## Pb$_3$Se$_2$Te in P2/m
mBEEF results
remark: doubtful: it includes the strain energy of another functional's geometry
ΔH$_f$: -0.48 eV atom⁻¹

## YCoAl$_5$ in P4/mmm
GGA-PBEsol results
ΔH$_f$: -0.48 eV atom⁻¹

## W$_2$S$_2$SeTe in Cm, free-standing 2D crystal, number of layers: 1
r²SCAN results
remark: doubtful: it includes the strain energy of another functional's geometry
ΔH$_f$: -0.59 eV atom⁻¹

## Mg$_2$CdZnO$_4$ in Cmmm
GGA-PBEsol results
ΔH$_f$: -1.96 eV atom⁻¹

## KGaS$_2$ in Pna2$_1$
MACE-MPA-0 (machine-learned potential) results
ΔH$_f$: -1.00 eV atom⁻¹

## NiCu3 in Pmmn
r²SCAN results
ΔH$_f$: 0.04 eV atom⁻¹

## MgNi$_6$As$_4$ in P-6m2
r²SCAN-L results
remark: doubtful: it includes the strain energy of another functional's geometry
ΔH$_f$: -0.27 eV atom⁻¹

## Hf$_8$Al$_3$GaN$_4$ in R-3m
GGA-PBEsol results
ΔH$_f$: -1.17 eV atom⁻¹

## Ti$_3$RhIr$_8$ in P2/m
mBEEF results
remark: doubtful: it includes the strain energy of another functional's geometry
ΔH$_f$: -0.77 eV atom⁻¹

## Sb2SSeTe in P21/m
r²SCAN+D3(BJ) results
ΔH$_f$: -0.23 eV atom⁻¹

## HfNb$_4$MoN$_6$ in R3
r²SCAN results
ΔH$_f$: -1.26 eV atom⁻¹

## K$_4$LiCuAsSb in Cm
HSE results
ΔH$_f$: -0.49 eV atom⁻¹

## Ta$_3$NbAs$_4$Se$_4$ in C2
r²SCAN+SOC results
ΔH$_f$: -0.63 eV atom⁻¹

## Pt$_2$NiZn in I4/mmm
LDA results
remark: doubtful: it includes the strain energy of another functional's geometry
ΔH$_f$: -0.28 eV atom⁻¹

## Y$_2$Ni$_3$B$_6$ in Cmmm
GGA-PBEsol results
ΔH$_f$: -0.62 eV atom⁻¹

## Ta$_2$BSe$_2$ in R-3m, free-standing 2D crystal, number of layers: 1
r²SCAN+D3(BJ) results
ΔH$_f$: -0.84 eV atom⁻¹

## HfZr7C4N in R3m
PET-MAD-S 1.6 (machine-learned potential) results
ΔH$_f$: -1.02 eV atom⁻¹

## Hf$_3$TaS$_2$Se$_6$ in P2/m
HSE06+D3(BJ) results
remark: doubtful: it includes the strain energy of another functional's geometry
ΔH$_f$: -1.42 eV atom⁻¹

## MgCdSSe in P4/mmm
r²SCAN+SOC results
remark: doubtful: it includes the strain energy of another functional's geometry
ΔH$_f$: -1.10 eV atom⁻¹

## TaMoRh$_8$ in Cmmm
rMS-RPBEl results
remark: doubtful: it includes the strain energy of another functional's geometry
ΔH$_f$: -0.15 eV atom⁻¹

## Sr$_2$Pt$_2$SbAs$_3$ in Amm2
PET-OMat-S (machine-learned potential) results
ΔH$_f$: -0.78 eV atom⁻¹

## InGa$_4$Sb$_5$ in Imm2
HSE results
remark: doubtful: it includes the strain energy of another functional's geometry
ΔH$_f$: -0.24 eV atom⁻¹

## Ta$_2$Nb$_2$Pt$_5$ in Immm
vdW-DF-cx results
remark: doubtful: it includes the strain energy of another functional's geometry
ΔH$_f$: -0.51 eV atom⁻¹

## CaMg$_2$Rh in Pnma
r²SCAN results
ΔH$_f$: -0.39 eV atom⁻¹